RPBE ΔSCF on r²SCAN+rVV10 geometries run on Ru(0001)-p(2×2)-O (θ = 1/4, hcp sites), surface Ru atom (bonded to 9 Ru, and to Si of the adsorbate; 1.2 Å below the adsorbate-free surface's top heavy atom) beside intact adsorbed SiF2, θ = 0.99 nm⁻² (remark: its lab check passed, but had no case like this; a bond of the surface opens) finished: binding energy of the Ru 3d5/2 photoemission line (zero at the Fermi level, calibrated using one measured line) = 279.72 eV, ΔBE(Ru 3d5/2) vs. the substrate peak = -0.27 eV
LAK ΔSCF on r²SCAN geometries run on amorphous InGaZnO_x (In/Ga/Zn molar ratio 2/3/1), In atom (with a share of the trapped electrons; neighbours O at 2.07, 2.12 and 2.17 Å; nearest metal In at 2.77 Å; 1.47 Å from the defect) at an O vacancy with one H 2.6 Å away (charge -1; as H on metal; the missing O was bonded to 3 In; the metals nearest to the vacant site are In at 1.5 Å, In at 2.0 Å, In at 2.3 Å, Ga at 3.1 Å and Zn at 3.2 Å) (remark: not checked against measurements; a learned potential made the glass; metals trap two of the electrons, and in HSE06 such forms are almost never as stable as charge +1; without the cell's charged background, about 0.2 eV higher per unit of positive charge) finished: indium 3d core-level binding energy minus its mean value in the film without defects = -0.72 eV
r²SCAN+rVV10 run on a shorted capacitor of polar (Pca21) Hf0.5Zr0.5O2 (001) between Si-ended CoSi2(001) electrodes, 8 cation planes thick, ordered alloy, fluorite-type CoSi2 strained to fit the film, abrupt single-domain model, polarization counted from cubic fluorite, with 1/2 H added for each outermost cation at its top interface, polarized away from the top interface, planes counted from the interface that the polarization points away from (remark: not checked against measurements; the electrode is strained by up to 5.1%) finished: N(E_F) in cation plane 7 = 0.0056 per eV per cation, N(E_F) in cation plane 8 = 0.17 per eV per cation
rev-vdW-DF2 run on uncovered (111) face of iridium, band of the Ir-H stretch of IrH bonded to 9 Ir (one mode per cell) at the reacting site after the step Pt(MeCp)Me3 → C9H15Pt* + H* (Pt(MeCp)Me3 dissociates at a C-H bond of the ring's methyl), 1.0 nm² per periodic cell (remark: not checked against measurements; the product may have lower forms) finished: IR intensity per cell from the dynamic dipole normal to the surface = 0.5 km/mol
optB88-vdW//rev-vdW-DF2 run on reaction TiCpCl3* → Ti(cyclo[CCHCHCHCH])Cl3* + H* on Al-terminated Al3Ti(110) precovered with 7.1 CH3 per nm², slab cell with a surface area of 1.4 nm² (remark: the same calculation in rev-vdW-DF2 missed its lab check on clean surfaces' barriers; an adsorbed state may be short-lived; the layer has a lower arrangement that the search missed; the search may have missed a lower arrangement of the layer; the layer is metastable) finished: transition-state energy relative to the adsorbed reactant = 2.31 eV
transition-state theory with Eckart tunneling on PW6B95-D3(BJ)//ωB97X-D3(BJ) run on reaction of WOCl₄ with HBr to form WOBrCl₃ and HCl in the gas phase (remark: the same calculation in ωB97M-V missed its lab check on rates) finished: log10(k_∞/cm³ molecule⁻¹ s⁻¹) at 100 °C = -19.1, log10(k_∞/cm³ molecule⁻¹ s⁻¹) at 200 °C = -17.8, log10(k_∞/cm³ molecule⁻¹ s⁻¹) at 300 °C = -17.0, log10(k_∞/cm³ molecule⁻¹ s⁻¹) at 400 °C = -16.4
r2SCAN run on interstitial H near the interface of HfO2/SiO2 on Si(110), 6.5 Å into the Si from interface 1, the upper (110) face of Si against SiO2, bonded to 2 Si at charge +1, bonded to 1 Si at charge -1 (remark: one site in one model; the same calculation in HSE06 missed its lab check) finished: ε(+1/-1) − E_VBM, Si = 0.57 eV
r2SCAN run on cubic Ga1 Sb1 (F4̄3m, no. 216), under (111)[1̄1̄2] shear, all other stress components relaxed finished: volume strain ε_V under 21% applied shear strain = 0.1 %, volume strain ε_V under 24.5% applied shear strain = 0.2 %, volume strain ε_V under 26.8% applied shear strain = 0.2 %, volume strain ε_V under 28% applied shear strain = 0.1 %, volume strain ε_V under 29.8% applied shear strain = 0.1 %, volume strain ε_V under 31.5% applied shear strain = -0.2 %
LDA run on Be-doped zinc-blende Zn₀.₆₇Mg₀.₃₃O (4.17% of cations replaced), zero stress, one Zn₃₀Mg₁₆Be₂O₄₈ special quasirandom structure (SQS) (remark: not checked against measurements) finished: ΔE relative to wurtzite = 20.0 meV per formula unit
PBEsol (partly with r²SCAN force constants) + T-matrix and Boltzmann transport run on cubic Al1 Sb1 (F4̄3m, no. 216), Cuᵢ defect, 1×10²⁰ cm⁻³ of defects in the +1 charge state, neglecting phonon-carrier scattering (remark: the same calculation in r2SCAN missed its lab check on dopants that give free carriers; the defect's scattering is probably a little low; rough, as an atom is too loosely held to be harmonic) finished: loss of lattice thermal conductivity (LTC) at 300 K = 41 %, Δ(1/κ) at 300 K = 17 m K/kW
PBEsol run on polar orthorhombic (Pca21) HfO2 with Ba on 3.12% of the cation sites and Nb on 6.25% of the cation sites, stress-free, one quasi-random Hf29Nb2BaO64 cell, uniform polarization reversal with oxygen crossing the cation planes, through Pbcm (remark: not checked against measurements) finished: energy barrier for polarization reversal = 142.0 meV per formula unit, total energy change on polarization reversal with the dopant configuration frozen = -1.1 meV per formula unit, spontaneous polarization P_s (half the switched charge along c) = 67.1 μC/cm²
r²SCAN+rVV10 run on single Co adatom on the Cu(111) surface whose outermost layer is one-quarter Sn (remark: the added element's arrangement is assumed) finished: shortest adatom–Cu bond length at the saddle point of the hop with the lowest activation energy = 2.24 Å, height h at the TS of the most favorable hop, above the top atom of the clean surface = 1.29 Å, atoms-in-molecules (AIM) charge at the saddle point of the minimum-barrier hop = 0.24 e, absolute Hirshfeld spin moment of the adatom at the saddle point of the easiest hop = 2.05 Bohr magnetons
r2SCAN run on amorphous GaZnO_x (Ga/Zn = 2/1), Ga atom (bonded to 4 O; 3.29 Å from the defect) at an O vacancy holding two H (charge +2; as one H on metal and a hydroxyl; the missing O was bonded to 2 Ga and 1 Zn; nearest metals Ga at 1.7 Å, Zn at 2.0 Å, Ga at 2.5 Å, Zn at 2.9 Å and Ga at 3.1 Å) (remark: such values missed their lab check; a learned potential made the glass; includes a lasting rearrangement of the glass) finished: ⁷¹Ga quadrupole coupling C_Q (eQV_zz/h) = -16.1 MHz, EFG asymmetry parameter η = 0.64
HSE06 run on tetragonal Hf1 O4 Si1 (I4₁/amd, no. 141), nearest-neighbor N_O–N_O pair, charge +1, spin 1/2, about C1 symmetry, nucleus: Si with 3 O at 1.62 Å and 1 N at 1.76 Å, 2.56 Å from the atom with the most spin (remark: a lower, rearranged state exists) finished: local spin population from Voronoi analysis = 0.026 electrons, local s-channel spin population (PAW-sphere projection) = 0.007 electrons, net p-electron spin within the atom's projector augmented-wave sphere = 0.016 electrons, d-orbital spin population in the atom's PAW sphere = 0.006 electrons
HSE06 on r²SCAN+rVV10 geometries run on wz-AlN:Ca,Sn with 4.17% Ca and 4.17% Sn as percentages of all cation sites, zero external stress, single Al₄₄Ca₂Sn₂N₄₈ SQS cell, lowest-lying free (unconstrained) switching path found, 48-f.u. cell (remark: not checked against measurements) finished: energy barrier for polarization reversal = 81.5 meV per formula unit
r²SCAN+rVV10 run on normal-density SiO₂ continuous random network generated by bond switching, one HF molecule (remark: not checked against measurements; the glass is a bond-switching model) finished: ΔE_sol (free gas → lowest-energy site, negative if exothermic, median over 5 cells) = -0.59 eV, incorporation energy with zero-point correction at the most stable site (from the free gas, negative if exothermic, median over 5 cells) = -0.52 eV